First-principles data

According to HSE12s, fcc ruthenium metal (remark: doubtful: it includes the strain energy of another functional's geometry) has an energy relative to hcp of 120.5 meV/atom.